First-principles data

* tetragonal ordered Sr$_{0.2}$Ca$_{0.8}$Ag (space group P4/mmm): HISS computed E$_g$ 0.00 eV
* tetragonal PtTeO (space group P4/nmm), lattice parameters set to NiTeO values: DFT-r2SCAN computed E$_g$ 0.00 eV
* monoclinic C$_2$H$_2$Cl$_4$ (space group P2$_1$/c): r2SCAN+D3(BJ) computed E$_g$ 5.48 eV
* orthorhombic Ba$_2$Co$_3$O$_5$ (space group Immm): OFR2 computed E$_g$ 0.00 eV